Computed values

double perovskite Ba₂MgMoO₆, Sb dopant on a Mg site (SbMg), 1/4 substitution
functional: PBEsol
remark: doubtful: the moment doesn't fit the electron count, so bands are partly filled on this k-mesh
total magnetic moment per cell: 2.484 μ_B
highest spin moment of any atom: 0.575 μ_B

Zn₅SSe₃Te in R3m, As dopant on a S site (AsS), 1/4 substitution
functional: HSE06
remark: doubtful
total magnetic moment per cell: 0.000 μ_B
highest spin moment of any atom: 0.000 μ_B

K₃LiIrO₄ in C2/c, neutral K-site vacancy (VK) (9-fold site), 36-atom supercell
functional: r²SCAN
total magnetic moment per cell: 11 μ_B
highest spin moment of any atom: 1.227 μ_B

scheelite-type scandium orthovanadate, Re dopant on a vanadium site (Re_V), 1/8 substitution
functional: TASK
total magnetic moment per cell: 1.996 μ_B
highest spin moment of any atom: 1.560 μ_B

K₂FeGeTe₄ in I-42m, Cu dopant on a Fe site (CuFe), 1/4 substitution
functional: GAM
total magnetic moment per cell: 13 μ_B
highest spin moment of any atom: 3.409 μ_B

TaMo4Se10 in P1, V substituting for Mo (site 3 of 4), 1 in 8
functional: HSE06+D3(BJ)
total magnetic moment per cell: 1.005 μ_B
highest spin moment of any atom: 1.376 μ_B

Fe4IrCoSi2 in P-4m2, Sn substituting for Si, 1 in 8
functional: PBEsol
total magnetic moment per cell: 38.43 μ_B
highest spin moment of any atom: 2.728 μ_B

Mg₂CdZnO₄ in P4/mmm, neutral Zn-site vacancy (VZn), 32-atom supercell
functional: MS0
remark: doubtful: the moment doesn't fit the electron count, so bands are partly filled on this k-mesh
total magnetic moment per cell: 1.877 μ_B
highest spin moment of any atom: 0.171 μ_B

ilmenite nickel titanium trioxide, Pt dopant on a Ti site (PtTi), 1/8 substitution
functional: r²SCAN
total magnetic moment per cell: 16 μ_B
highest spin moment of any atom: 1.650 μ_B

diniobium pentoxide in P-1, Sn dopant on a Nb site (SnNb), 1/8 substitution
functional: LDA
total magnetic moment per cell: 1 μ_B
highest spin moment of any atom: 0.641 μ_B

Ga₂GeO₅ in Pnnm, Be dopant on a Ge site (BeGe), 1/4 substitution
functional: PBEsol
total magnetic moment per cell: 2 μ_B
highest spin moment of any atom: 0.647 μ_B

copper(I) tetracyanoborate in P-43m, Cl dopant on a N site (ClN), 1/16 substitution
functional: r²SCAN
total magnetic moment per cell: 2 μ_B
highest spin moment of any atom: 0.875 μ_B

Mg2HgZnS4 in I-42m, Sb substituting for Zn, 1 in 5
functional: HSE06
remark: doubtful
total magnetic moment per cell: 1 μ_B

2H-tungsten(IV) sulfide in P6₃/mmc, Zn dopant on a W site (ZnW), 1/8 substitution
functional: r²SCAN+rVV10
remark: doubtful: the moment doesn't fit the electron count, so bands are partly filled on this k-mesh
total magnetic moment per cell: 0.802 μ_B
highest spin moment of any atom: 0.077 μ_B

H₄CoO₂Br₂ in C2/m, neutral H-site vacancy (VH), 27-atom supercell
functional: PBEsol
total magnetic moment per cell: 10 μ_B

Y₂Sc₅InN₈ in R3m, C dopant on a N site (CN) (site 3 of 8), 1/24 substitution
functional: r²SCAN
total magnetic moment per cell: 1 μ_B